DFT results

Crystal & Space group & System & Method & Remark & Hall carrier concentration n_H at 295 K (from the magnitude of the mean R_H) [×10²² cm⁻³] & Hall mobility at 295 K normalized to a 1 nm mean free path [cm²/Vs] \\
\hline
CaCu9Cd2 & P4/mbm & r2SCAN structure & LAK + Boltzmann transport with a constant mean free path & the same calculation in r2SCAN missed its lab check & 4.23 & 1.31 \\